Simulation summary

crystal	symmetry	system	method	remark	result
layered hexagonal (held flat) Al0.75Sc0.25N with Y on 8.33% of the cation sites	-	clamped to the wurtzite phase's (0001) plane at +3% biaxial strain, one quasi-random Al32Sc12Y4N48 cell	LDA	not checked against measurements	energy relative to the wurtzite film 70.6 meV per formula unit
Cu2O(100) with 5.6 bridging OH per nm² (a model of copper's native oxide)	-	reaction O-H* + Hf(NO3)4 → O-Hf(NO3)3* + HNO3, 1.43 nm² cell	optB88-vdW//r2SCAN+rVV10	r2SCAN+rVV10 missed its lab check on barriers	activation barrier (from the adsorbed state) 0.46 eV; transition-state energy (relative to the separated reactants) -1.26 eV
aluminum nitride (AlN)	-	aluminum vacancy (V_{Al}), charge -1, spin 1, about Cs symmetry, nucleus: N with 3 Al at 1.79 to 1.82 Å, 3.37 Å from the atom with the most spin, mean of 2 alike	r2SCAN on HSE06 geometries	in a test radical the isotropic part was over 25% off the all-electron value	isotropic ¹⁴N hyperfine coupling a 6.29 MHz; axial ¹⁴N hyperfine coupling b (A∥ = a + 2b) 3.36 MHz
polar orthorhombic (Pca21) HfO2 with Sr on 3.12% of the cation sites and compensating vacancies on 1.56% of the O sites	-	(111) film, 0% biaxial strain, Hf31SrO63 SQS cell, single domain, axis 1 = long axis, axis 3 ∥ P (fluorite reference)	PBEsol	not checked against measurements	piezoelectric constant e33 -1.32 C/m²; piezoelectric constant e31 -1.44 C/m²; piezoelectric constant e32 -1.48 C/m²; piezoelectric constant e15 -0.23 C/m²; piezoelectric constant e24 0.59 C/m²
monoclinic ZrO2	P21/c	Mn on Zr's site, in its lowest form at each charge	DD-r2SCAN	not checked against measurements	transition level above valence band (-1/-2) 3.10 eV; pressure coefficient of the transition level's height above the valence band (-1/-2) 28 meV/GPa; pressure coefficient of the transition level's depth below the conduction band (-1/-2) -27 meV/GPa
V_O–N complex near the a-HfO2/a-In3GaZn2O8 interface	-	distance from interface 1 into the amorphous In3GaZn2O8: 6.4 Å	HSE06	one site in one model	net spin moment (charge state 0) 1 μB; length of the N atom's shortest bond, to Ga (charge state 0) 1.881 Å; intrinsic atomic orbital (IAO) charge of the N atom (charge state 0) -0.70 e; largest Hirshfeld spin of one atom, on N (charge state 0) 0.76 μB
diffusion of the Al self-interstitial along the coincidence interface of Al-terminated θ-CuAl2(001) with two sheets of graphene	-	3:20 interface supercell, layers twisted by 15°, graphene lattice strained 3.5% and -0.4%	RPBE+D4	the same calculation in r2SCAN missed its lab check; an idealized interface; its dispersion energy is unsure	migration barrier (along [010]) 0.44 eV; migration barrier (along [-100]) 0.44 eV
aqueous-phase reaction of H2O with GeF3-GeH3 (Ge cluster model) that breaks the Ge-Ge bond	-	associative mechanism, in pure water, 3 extra water molecules treated explicitly	LC-ωPBE-D3(BJ)/SMD//B3LYP-D4	this method missed its lab check; in ωB97M-V/SMD it lies below a neighboring minimum, so is no barrier from that side	Gibbs energy of the second transition state relative to the separated reactants (Ge-O forms, 25 °C) 30.8 kJ/mol